Computed values

## Cu10Ag12Li12Te3I32 (space group P2)
r2SCAN+rVV10 results
energy of formation: -0.54 eV/atom

## Al3Na (space group P6_3/mmc)
r²SCAN results
energy of formation: 0.05 eV/atom

## Ti49Ga2O25 (space group P3m1)
r²SCAN results
energy of formation: -1.94 eV/atom

## V2SiTe4 (space group P-1)
r2SCAN+rVV10 results
energy of formation: -0.41 eV/atom

## Dy3SrSi4 (space group P2_1/m)
r²SCAN results
energy of formation: -0.78 eV/atom

## Al16HgNi31Hf16 (space group I-4m2)
r²SCAN results
energy of formation: -0.60 eV/atom

## Ba3ZnRuIrO9 (space group P-3m1)
r2SCAN+rVV10 results
energy of formation: -2.10 eV/atom

## HfLa26BaAs26 (space group Pm-3m)
r2SCAN+rVV10 results
energy of formation: -1.39 eV/atom

## Cu6Si (space group R-3m)
r²SCAN results
energy of formation: -0.01 eV/atom

## Hf9Ta7N24 (space group R-3)
r²SCAN results
energy of formation: -1.58 eV/atom

## GaSrBaSbO6 (space group F-43m)
r2SCAN+rVV10 results
energy of formation: -2.52 eV/atom

## Ni2Tb2O7 (space group Fd-3m)
r²SCAN results
energy of formation: -2.27 eV/atom

## In3Zn2Li3Se4S4 (space group P2_1/m)
r2SCAN+rVV10 results
energy of formation: -1.00 eV/atom

## FrIr2B2 (space group I4/mmm)
r2SCAN+rVV10 results
energy of formation: -0.22 eV/atom

## MnCuS2 (space group Pnma)
r²SCAN results
energy of formation: -0.69 eV/atom

## NiBi2O6 (space group P312)
r2SCAN+U results
energy of formation: -0.98 eV/atom

## PbCd2Ti10B16 (space group P3m1)
r²SCAN results
energy of formation: -0.92 eV/atom

## high quartz (SiO2)
r²SCAN results
energy of formation: -3.01 eV/atom
measured: SiO2 (low quartz (α-quartz), P3121): formation enthalpy -910.9 kJ/mol (298 K)

## IrLaBaH6Te (space group P2/m)
r²SCAN results
energy of formation: -0.90 eV/atom

## TaCu7LaBa16Te7O48 (space group P2/m)
r2SCAN+U results
energy of formation: -2.26 eV/atom

## Co5As (space group P4/mmm)
r²SCAN results
energy of formation: 0.08 eV/atom

## FeCo3Ge4 (space group R3)
r²SCAN results
energy of formation: 0.01 eV/atom

## Sc21KB24Sb6O2N4 (space group P-62m)
PBEsol results
energy of formation: -1.15 eV/atom

## Cs2TeO3 (space group P-3), NSP calculation
r²SCAN results
energy of formation: -1.62 eV/atom

## ReHg2O5 (space group P2_1/c)
r²SCAN results
energy of formation: -1.18 eV/atom

## Hf4Sc2SrS12 (space group P-31m)
r2SCAN+rVV10 results
energy of formation: -1.99 eV/atom

## SnGe3Te4 (space group R-3m)
r2SCAN+rVV10 results
energy of formation: -0.11 eV/atom

## Nb2TaN3 (space group P-6m2)
PBEsol results
energy of formation: -1.33 eV/atom

## MgBa2S3 (space group Pnma)
r2SCAN+rVV10 results
energy of formation: -2.20 eV/atom

## FeBaO3 (space group R3m)
r2SCAN+U results
energy of formation: -2.21 eV/atom

## Ir3CoMo4 (space group Pmm2)
r²SCAN results
energy of formation: -0.20 eV/atom

## Be3Ir4V (space group Pmmn)
r²SCAN results
energy of formation: -0.64 eV/atom